Calculated properties

| formula | method | remark | result |
|---|---|---|---|
| hexagonal BN(0001) deposited on BaO2(110) | r2SCAN+rVV10 | - | work of interfacial separation 0.424 J/m2; shortest interatomic distance across the interface 2.89 angstrom; interfacial dipole 0.227 eV |
| ZrSi2(010) on a BaTe(100) substrate | r2SCAN+rVV10 with HSE06 band edges | this method failed a lab check: a barrier's change between two metals on one substrate | electron injection barrier 0.221 eV; hole injection barrier 1.82 eV |
| trigonal La2O3(0001) deposited on hexagonal MoTe2(0001) | r2SCAN+rVV10 | - | work of interfacial separation 0.406 J/m2; shortest interatomic distance across the interface 3.44 angstrom; interfacial dipole -0.130 eV |
| P6422 TaSi2(10-11) on Pnma Ca2Ge(001) | r2SCAN+rVV10 with HSE06 band edges | this method failed a lab check: a barrier's change between two metals on one substrate | electron injection barrier 0.344 eV; hole injection barrier 0.351 eV |
| Bi2OS2(001) deposited on BaO(100) | r2SCAN+rVV10 with HSE06 band edges | - | valence band offset (Bi2OS2 relative to BaO) 0.235 eV; conduction band offset (Bi2OS2 relative to BaO) -2.05 eV |
| Er on CdTe(001) | DFT-r2SCAN | - | interface energy -1.45 J/m2 |
| TiN(100) deposited on PbBr2(100) | r2SCAN+rVV10 | this method failed a lab check: work of separation | work of interfacial separation 0.694 J/m2 |
| I4/mmm Ba2ZrS4(001) on P-4m2 AlInAs2(112) [zincblende (110)] | r2SCAN+rVV10 with HSE06 band edges | - | valence band offset (Ba2ZrS4 relative to AlInAs2) -1.04 eV; conduction band offset (Ba2ZrS4 relative to AlInAs2) -1.07 eV |
| Ni2Ge on Si(110) | r2SCAN with HSE06 band edges | - | electron injection barrier 0.470 eV; hole injection barrier 0.649 eV |
| Cu(100) deposited on CaZnF4(001) | r2SCAN+rVV10 | this method failed a lab check: work of separation | work of interfacial separation 0.580 J/m2 |
| bcc W(110) on a Ca3WO6(001) substrate, lattice match 3 | r2SCAN+rVV10 with HSE06 band edges | this method failed a lab check: a barrier's change between two metals on one substrate | electron injection barrier 1.02 eV; hole injection barrier 3.60 eV |
| CaPdF6(01-12) deposited on BiNbO4(010) | r2SCAN+rVV10 | - | work of interfacial separation 0.253 J/m2; shortest interatomic distance across the interface 2.70 angstrom; interfacial dipole 1.41 eV |